compound  space group  system  functional  remark  result
CuBr(110)  -  reaction Cu* + NH3(g) → Cu(NH3)* at a top Cu atom (originally bonded to 3 Br), 1.78 nm² cell  ωB97M-V//r²SCAN+rVV10  not checked against measurements; the whole slab distorted, so it may not be the real surface  reaction energy of the ligand's uptake -0.87 eV
w-AlN  -  hafnium substitutional on aluminum next to a germanium substitutional on aluminum, charge -1, spin 1/2, about Cs symmetry, nucleus: N with 3 Al at 1.88 to 1.90 Å and 1 Ge at 2.00 Å, 4.11 Å from the atom with the most spin, mean of 2 alike  r²SCAN on HSE06 geometries  in a test radical the isotropic part was over 25% off the all-electron value  isotropic ¹⁴N hyperfine coupling a 16.7 MHz; axial ¹⁴N hyperfine coupling b (A∥ = a + 2b) 1.52 MHz
diamond cubic Si  Fd-3m  tellurium–vacancy pair, charge 0, spin 1, about C3v symmetry, nucleus: Si with 4 Si at 2.35 to 2.37 Å, 2.37 Å from the atom with the most spin, mean of 6 alike  r²SCAN on HSE06 geometries  the ground state is unsure  net spin on the atom (in its Voronoi cell) 0.044 electrons
Ge(100)-(2×1), with one OH and one H on each dimer, and every OH on the same side of the row  -  reacted N2O (split into N2 (with no bond to the surface) and O (on Ge)), coverage 0.78 per nm²  r²SCAN on r²SCAN+rVV10 geometries  other products may be lower  shift of the vacuum level by the adsorbate (relative to the adsorbate-free surface) 0.05 eV
2H-phase MoSe2 (P63/mmc) with 2.08% Br-for-Se substitution (dopant concentration 6.7×10²⁰ cm⁻³)  -  bulk layered compound, periodic impurities in the neutral charge state, lattice vectors from r2SCAN+rVV10 before doping, SOC off  LAK on r²SCAN+rVV10 geometries  the same calculation in HSE06 missed its lab check  theoretical change in the band gap on doping (between the host-like band edges) -0.040 eV
orthorhombic IrSi  Pnma  manganese diffusion by exchange with a vacancy, at an Ir lattice site with a paired Ir vacancy, cell axes ordered b < a < c  PBEsol on r²SCAN geometries  the same calculation in r2SCAN missed its lab check  activation energy of diffusion at a fixed vacancy concentration 2.79 eV
an extra Sb atom in amorphous Zr41Si11N48  -  relaxed from the largest voids, mean over sites  DFT-r2SCAN  a learned potential made the glass  Bader charge of Sb (at rest) -0.96 e; Bader volume of Sb (at rest) 29.5 Å³; magnetic moment of Sb (at rest) 0 μB; distance from Sb to its nearest atom (at rest) 2.64 Å
molybdenum vacancy on the molybdenum/silicon-terminated (103) face of MoSi2 in the C11b structure  -  ideal, unreconstructed surface  DFT-PBEsol  not checked against measurements; uses lower magnetic states in which it wasn't relaxed; this ideal face wouldn't be stable in equilibrium; may not be converged with the cell's size  effective formation energy (against the bulk, stoichiometric crystal at 300 °C) -0.23 eV
cubic Cu  Fm-3m  Pd impurity on the (111) surface, Pd adatom bound to the {100}-microfaceted (A) step of unreconstructed (557), terrace width 12.4 Å, Pd spacing 7.6 Å along the step  DFT-PBEsol  -  height above the unrelaxed step edge -0.05 Å; offset from the unrelaxed step edge towards the lower terrace 2.10 Å; shortest Pd-Cu distance 2.48 Å
CoH(PF3)4* → Co(PF3)4* + H* on I-precovered Co/Si-terminated CoSi(100) (3.8 I/nm²)  -  slab cell with a surface area of 1.56 nm²  rev-vdW-DF2  this method missed its lab check on clean surfaces' barriers; the search may have missed a lower arrangement of the layer; the clean surface's value is doubtful  energy of the transition state less that on the clean surface, both relative to the gas 0.53 eV
baddeleyite (ZrO2)  -  nickel substitutional on zirconium, charge 0, spin 1, about C1 symmetry, nucleus: Zr with 7 O at 2.05 to 2.28 Å, 3.87 Å from the atom with the most spin  DFT-HSE06  hardly checked against measurements for such a metal; a lower, rearranged state exists; the isotropic part lacks core polarization  axial ⁹¹Zr hyperfine coupling b (A∥ = a + 2b) 0.20 MHz
beta-Si3N4  -  carbon substitutional on nitrogen next to an aluminum substitutional on silicon, energetically preferred configuration in each charge state  DFT-r2SCAN  one charge would lose its carrier to a band; not checked against measurements  transition level above valence band (+1/0) -0.28 eV; pressure coefficient of the transition level's height above the valence band (+1/0) -1 meV/GPa; pressure coefficient of the transition level's depth below the conduction band (+1/0) 16 meV/GPa
ZrSi2  Cmcm  Sn migration by the interstitial mechanism, axes c < a < b  DFT-r2SCAN  -  Bader charge of Sn (at the transition state) -0.02 e; magnetic moment of Sn (at the transition state) 0 μB; relaxation volume (at the transition state) 27.4 Å³; shortest Sn-Zr distance (at the transition state) 2.72 Å; shortest Sn-Si distance (at the transition state) 2.83 Å
amorphous phase of In-Ga-Zn-O with 1:2:1 cation stoichiometry  -  O atom (bonded to 2 Ga and 1 Zn at 1.84 to 2.14 Å), non-defective cell, melt-quench realization 6  HSE06 on r²SCAN geometries  such values missed their lab check; a learned potential made the glass; the sign means little, as η is near 1  quadrupole coupling C_Q of ¹⁷O -4.76 MHz
the reaction Ru(Me-amd)2(CO)2* → Ru(Me-amd)2(CO)* + CO* on Al-terminated RuAl(100) precovered with 14.9 Al per nm²  -  1.61 nm² cell, Me-amd: N,N'-dimethylacetamidinate  harmonic transition-state theory on r²SCAN+rVV10//rev-vdW-DF2  the same calculation in rev-vdW-DF2 missed its lab check on clean surfaces' barriers; the saddle has no imaginary mode on a rigid slab; the surface itself rearranges; the layer is metastable; an earlier saddle may be higher; may be too fast, as any rise to the separated fragments isn't counted  log10 of the reaction probability per collision from the gas (300 °C) 0.0
α-quartz SiO2  P3221  P on Si's site next to a vacancy of Si, net spin 2 μB at charge +1 and 1 μB at charge 0  DFT-r2SCAN  from an extrapolated curve; such values missed their lab check  relaxation energy (charge +1, from the geometry of charge 0) 1.93 eV; relaxation energy (charge 0, from the geometry of charge +1) 4.26 eV
bare cubic TaN(100), distorted  -  Zr atom (bonded to 4 N, and to N of the surface) of intact adsorbed Zr(NEtMe)4, coverage 0.65 per nm²  RPBE ΔSCF on r²SCAN+rVV10 geometries  not checked against measurements; the thin slab distorts; the surface is metastable, as it has a lower form; the slab is probably too thin, so it may be 0.4 eV off; less sure for a transition metal in a compound  core-level Zr 3d5/2 binding-energy shift (relative to Zr bonded to 4 N in gaseous Zr(NEtMe)4, after adding the adsorbate-free surface's work function) -1.38 eV
a free-standing (110) film of 2 cation layers cut from α-PbO2-type (Pbcn) GeO2  -  indexed on a 4.3 × 5.3 × 4.8 Å cell, bare  r²SCAN+rVV10  not checked against measurements  mean cation Bader charge in cation layer 1 (counted from the surface, mean of both faces) 2.52 e
diffusion of the pair of substitutional W and a vacancy on Rh sites along the Σ3 (112)[1-10] symmetric tilt grain boundary in CsCl-type RhAl  -  -  DFT-r2SCAN  not checked against measurements; a path might leave an antisite behind  migration barrier (along [11-1]) 3.98 eV; migration barrier in the easiest direction minus the bulk's -0.06 eV; migration barrier in the easiest direction minus the bulk's, plus the segregation energy -0.83 eV
atomic I adsorbed on Al-terminated θ-CuAl2(001) precovered with 6.2 C2H5 per nm²  -  1.46 nm² cell  optB88-vdW//rev-vdW-DF2  the same calculation in rev-vdW-DF2 missed its lab check on clean surfaces; the surface itself rearranges; the layer has a lower arrangement that the search missed  adsorption energy (negative if bound) -2.05 eV; change in adsorption energy from the clean surface (positive if weaker) 0.78 eV
SiHI2 adsorbed on Si-terminated PtSi(011) (axes b < a < c) precovered with 3.8 CH3 per nm²  -  slab cell with a surface area of 1.58 nm²  rev-vdW-DF2  this method missed its lab check on clean surfaces  formation energy (against HI(g), SiH4(g) and H2(g)) -2.65 eV; change in adsorption energy from the clean surface (positive if weaker) 0.00 eV
lone Au adatom at a step of Ag(100) whose edge runs along a close-packed row  -  -  transition-state theory on r²SCAN+rVV10  this method missed its lab check on barriers  rate per path of descending the step by a hop (25 °C) 0.072 s⁻¹; rate per path of descending the step by a hop (100 °C) 36 s⁻¹; rate per path of descending the step by a hop (250 °C) 43000 s⁻¹; rate per path of descending the step by a hop (400 °C) 2.2e+06 s⁻¹
solid In(C13H25N2)(C4H9)2 (C13H25N2 has SMILES CC(=CC(C)=NC(C)(C)C)[N-]C(C)(C)C, C4H9 has SMILES [CH2-]C(C)C)  -  hypothetical P21/c molecular crystal with 4 formula units in the primitive cell, packing taken from the Al analog  r²SCAN-D4//rev-vdW-DF2  the same calculation in rev-vdW-DF2 missed its lab check on differences between like compounds  static sublimation energy (no vibrations) 118.9 kJ/mol; sublimation enthalpy at 298 K (estimated as the static energy minus 2RT) 113.9 kJ/mol; D4 dispersion part of the static sublimation energy 85.3 kJ/mol
amorphous phase of In-Ga-Zn-O with 1:1:2 cation stoichiometry  -  O atom (bonded to 2 In and 1 Ga at 1.83 to 2.16 Å), non-defective cell, melt-quench realization 8  DFT-r2SCAN  such values missed their lab check; a learned potential made the glass  quadrupole coupling C_Q of ¹⁷O 4.76 MHz; field-gradient asymmetry η 0.25
fluorinated m-HfO2(-111) slab with 18.3 F atoms per nm² of surface  -  O atom (bonded to C; one of 5 alike) of intact adsorbed dicobalt hexacarbonyl tert-butylacetylene, surface concentration Γ = 0.76 nm⁻²  r²SCAN ΔSCF on r²SCAN+rVV10 geometries  not checked against measurements; the surface is metastable, as it has a lower form; a bond of the surface opens; less sure, as electrons probably drifted into a level that the hole pulls down  core-level O 1s binding-energy shift (relative to O bonded to C in gaseous CCTBA) -0.03 eV; final-state (screening) part of the O 1s shift (relative to O bonded to C in gaseous CCTBA) -0.76 eV
F-43m GaP host with germanium incorporated at 3.12% of the phosphorus lattice positions (7.7×10²⁰ cm⁻³)  -  periodic charge-neutral doping, pristine r2SCAN lattice constants, SOC not included  HSE06 on r²SCAN geometries  not checked against measurements  Fermi level below the valence band edge 0.193 eV; Fermi level below the conduction band edge 2.269 eV
a C dangling bond (backed by three Si) with added H near the interface of SiO2 on the polar faces of 4H-SiC (model 2)  -  0.9 Å into the 4H-SiC from interface 2, the C face, (000-1), of 4H-SiC against SiO2  DFT-HSE06  one site in one model; a lower structure may be missing; this method missed its lab check  binding energy (positive if bound) relative to interstitial H 7.2 Å into the 4H-SiC (Fermi level at the VBM of 4H-SiC) 2.79 eV; binding energy (positive if bound) relative to interstitial H 7.2 Å into the 4H-SiC (Fermi level at mid-gap of 4H-SiC) 4.36 eV; binding energy (positive if bound) relative to interstitial H 7.2 Å into the 4H-SiC (Fermi level at the CBM of 4H-SiC) 2.06 eV
amorphous ternary oxide containing indium and gallium in a mole ratio of 2 to 1  -  O atom (bonded to 2 In and 1 Ga; 3.58 Å from the defect) at an O vacancy (charge 0; the missing O was bonded to 3 In and 1 Ga; nearest metals In at 2.0 Å, In at 2.1 Å, In at 2.1 Å, Ga at 2.3 Å and Ga at 4.0 Å)  DFT-r2SCAN  not checked against measurements; a learned potential made the glass; it may ionize in a larger cell; with the core hole its sign may differ  initial-state O 1s binding-energy shift (relative to its element's mean in the defect-free film) 0.40 eV; initial-state O 1s binding-energy shift (relative to the same atom without the defect) 0.18 eV
hexagonal La2O3  P-3m1  Al on La's site next to N on O's site, charge +4, at a 4-fold site of O, C1 symmetry, local vibrational mode: the 3rd highest of 6, mainly a stretch of O-Al  PBEsol at r²SCAN's lattice  its lab check passed, but had no case like this  harmonic wavenumber 728 cm-1
amorphous ZrO2 on an amorphous Al2O3 substrate  -  O atom (bonded to 3 Zr at 2.07 to 2.23 Å; 3.2 Å from the defect's centre; 5.9 Å into the amorphous ZrO2 from the other interface) at an O vacancy (charge 0; 5.7 Å into the amorphous ZrO2 from the interface) in a stack  r²SCAN ΔSCF on HSE06 geometries  atoms' shifts narrowly missed their lab check; one small model of the interface; includes a wider rearrangement of the stack  core-level O 1s binding-energy shift (relative to the same atom without the defect) 0.05 eV
amorphous ternary oxide containing gallium and zinc in a mole ratio of 2 to 1  -  Ga atom (bonded to 4 O; 3.39 Å from the defect) at interstitial H (charge -1; as a hydroxyl; nearest metals Ga at 2.4 Å, Ga at 2.5 Å, Ga at 2.6 Å, Ga at 2.8 Å and Zn at 3.0 Å)  LAK on r²SCAN geometries  such values missed their lab check; a learned potential made the glass; metals trap two of the electrons; includes a lasting rearrangement of the glass  quadrupole coupling C_Q of ⁷¹Ga 11.8 MHz
near-interface As dangling bond backed by Al, Ga and In (one each) in an Al₂O₃ on As-terminated In₀.₅Ga₀.₅As(001) stack  -  1.1 Å into the In0.5Ga0.5As from interface 1, the upper As-terminated (001) face of In0.5Ga0.5As against Al2O3, total charge 0, reaction: As-H + H2O → As-OH + H2  DFT-r2SCAN  one path at one site in one model; an end point may not be fully relaxed; may include a change elsewhere in the stack; more than one step, with one saddle converged; not checked against measurements  forward barrier 1.78 eV